When *CH3CH(CH3)OH → *CH3CH(CH2)OH + *H on CH2CHCH2*-precovered Rh(111), 3.0 CH2CHCH2* nm⁻² (slab cell with a surface area of 1.01 nm²) is calculated with optB88-vdW//rev-vdW-DF2 (remark: the same calculation in rev-vdW-DF2 missed its lab check on clean surfaces' barriers), the energy barrier for the surface reaction from the adsorbed initial state is 0.98 eV. We ran RPBE//rev-vdW-DF2 on the reaction Cu(P(CH3)3)(Cp)* → Cu(Cp)* + P(CH3)3* on Al-terminated θ-CuAl2(001) precovered with 2.7 CH3CH(CH2)CH3 per nm² (slab cell with a surface area of 1.83 nm²) (remark: the surface itself rearranges; a bond is so stretched that an adsorbate may be little more than its pieces; the layer rearranges into a higher form than its reference, and a lower one may exist; the search may have missed a lower arrangement of the layer; the reactant is unbound in this method, so this means little) and found that its energy barrier for the surface reaction from the adsorbed initial state is 0.46 eV. When the reaction Ru(acac)3* → Ru(CH3C(O)CC(CH3)O)(acac)2* + H* on Al-terminated RuAl(100) precovered with 22.3 Ru per nm² (1.61 nm² cell, acac: acetylacetonate) is calculated with rev-vdW-DF2 (remark: this method missed its lab check on clean surfaces' barriers; the search may have missed a lower arrangement of the layer), the energy barrier for the surface reaction from the adsorbed initial state is 1.06 eV and the energy of the activated complex relative to the reactant in the gas phase is -6.24 eV. We ran optB88-vdW//rev-vdW-DF2 on the reaction TiCl3* → TiCl2* + Cl* on Si/Ti-terminated Ti5Si3(0001) (remark: the same calculation in rev-vdW-DF2 missed its lab check; the program warned about an electronic state) and found that its energy barrier for the surface reaction from the adsorbed initial state is 0.37 eV. We ran optB88-vdW//rev-vdW-DF2 on CH3Br(ad) → CH3(ad) + Br(ad) on β-Mo2N(001) (Mo/N-terminated) (remark: the same calculation in rev-vdW-DF2 missed its lab check; a structure isn't fully relaxed) and found that its energy barrier for the surface reaction from the adsorbed initial state is 0.30 eV and its energy of the activated complex relative to the reactant in the gas phase is -0.60 eV. We ran r2SCAN+rVV10//rev-vdW-DF2 on the reaction Si2Cl6* → SiCl2SiCl3* + Cl* on Si-terminated C54-TiSi2(111) precovered with 8.8 Br per nm² (1.36 nm² cell) (remark: the same calculation in rev-vdW-DF2 missed its lab check on clean surfaces' barriers; the surface itself rearranges; the layer rearranges into a lower form than its reference; the layer has a lower arrangement that the search missed; the barrier may be too high, as the path starts above the reactants' lowest state; counts from the reactant's rearranged layer; the top may be too high, as its layer is in a higher form than the reactant's; the search may have missed a lower arrangement of the layer; may include a further rebuilding of the surface; the layer is metastable; the barrier may be too low, as DFT didn't follow the whole path) and found that its energy barrier for the surface reaction from the adsorbed initial state is 3.42 eV. When the reaction Al(dmap)(CH3)2* → Al(dmap)(CH3)* + CH3* on Al/Cu-terminated η2-CuAl(001) (axes b < c < a) (dmap: 1-dimethylamino-2-propoxide) is calculated with optB88-vdW//rev-vdW-DF2 (remark: the same calculation in rev-vdW-DF2 missed its lab check), the energy barrier for the surface reaction from the adsorbed initial state is 0.37 eV and the energy of the activated complex relative to the reactant in the gas phase is -1.62 eV. When the process Hf(NH3)Cl2(a) → Hf(HCl)(NH2)Cl(a) at the Hf/N-terminated HfN(100) surface is calculated with r2SCAN+rVV10//rev-vdW-DF2 (remark: the same calculation in rev-vdW-DF2 missed its lab check; only an estimate, as no saddle converged), the energy barrier for the surface reaction from the adsorbed initial state is 1.71 eV.